Formula & Symmetry & Case & Theory & Remark & Magnetization M [μB per atom] \\
\hline
tetragonal CrF$_6$K$_2$Mg & I4/mmm & - & DFT (PBE) & - & 0.4 \\
orthorhombic Al$_4$Tb & Imma & - & r2SCAN meta-GGA & - & 1.2 \\
1T-CrTe2 & P-3m1 & sheet, 1 layer & DFT-LDA & - & 0.8 \\
monoclinic MnSi$_4$Ta (100) & C2/m & film thickness 7.8 Å & DFT (PBE) & - & 0.2 \\
fcc Ni (111) & - & film thickness 12.2 Å & DFT-LDA & doubtful & 0.6 \\
L12 PtNi3 & Pm-3m & (111) surface, 4.2 Å film & PW91 & doubtful & 0.7 \\
cubic C$_4$MoSi$_3$ & P$\bar{4}$3m & - & DFT (PBEsol) & not the ground state; doubtful & 0.1 \\
O$_2$V(R) & - & - & rev-vdW-DF2 & - & 0.3 \\
orthorhombic O$_4$VW (010) & Cmmm & film thickness 10.3 Å & WC & - & 0.4 \\
rhombohedral CdFe$_2$O$_{24}$P$_6$Sb$_2$ & R$\bar{3}$ & - & DFT (PBE) & - & 0.3 \\
tetrataenite (FeNi) & - & (110) surface plane, film thickness 5.2 Å & AM05 & - & 1.7 \\
Al2MnCu & P4/mmm & (110) surface, 7.9 Å film & DFT-LDA & - & 0.7 \\
orthorhombic Nb$_2$O$_8$TiV & C222 & - & DFT (PBE) & - & 0.2 \\
CoAgAl2 & P4/mmm & - & DFT (PBEsol) & - & 0.1 \\
tetragonal BeFeNi$_2$ & P4/mmm & - & DFT (PBEsol) & - & 0.8 \\
cubic NiO$_6$Sr$_2$W & - & - & DFT (PBEsol) & - & 0.2 \\
monoclinic AgCo$_2$Pd & P2/m & - & DFT (PBE) & - & 1.0 \\
hexagonal Cl$_3$CoCs & P6$_3$/mmc & - & HSE06 hybrid DFT & - & 0.6 \\
Cu & - & (111) film, about 10 Å thick, with Ni for the outermost Cu & DFT-LDA & doubtful & 0.1 \\
Cu3Au-type MnPt$_3$ (111) & - & film thickness 4.5 Å & r2SCAN+rVV10 & - & 1.3 \\
CrB2 & - & (11-20) film, about 7 Å thick & DFT (PBEsol) & - & 0.1 \\
orthorhombic MnNbP (010) & Pnma & film thickness 7.1 Å & LDA (VWN) & - & 0.4 \\
monoclinic Ba$_2$O$_6$SbV & Pm & - & HSEsol & - & 0.1 \\
HfV2TiO8 & Pmmm & - & HSE06 hybrid DFT & - & 0.2 \\
rhombohedral Fe$_3$GaO$_6$ & R3 & - & r2SCAN+rVV10 & - & 1.2 \\
ZnCoBr4 & - & sheet & HSE06 hybrid DFT & - & 0.5 \\
Cr2BrCl5 & - & sheet & PW91 & - & 0.8 \\
hexagonal BiMn$_2$Sb (11$\bar{2}$0) & P$\bar{6}$m2 & film thickness 8.4 Å & WC & - & 1.8 \\
Cu2Sb-type MnAlGe & P4/nmm & (100) surface, 7.7 Å film & optB86b-vdW & - & 0.8 \\
FeCoB2 & Pmc21 & (010) surface, 3.9 Å film & PW91 & - & 0.8 \\
GeNiSi & - & slab cut parallel to the (110) plane, thickness of about 8 Å, with substitution of the outermost Si by V & AM05 & - & 0.3 \\
MnP-type CrP (001) & Pnma & film thickness 11.9 Å & r2SCAN meta-GGA & - & 0.8 \\